Task: estimate the optB86b-vdW result for Ir1 Mn3 (space group Pm-3m).
Answer: volume per atom 11.6 A^3/atom

Task: estimate the rev-vdW-DF2 result for CrRh2Sn (space group I4/mmm).
Answer: volume per atom 15.0 A^3/atom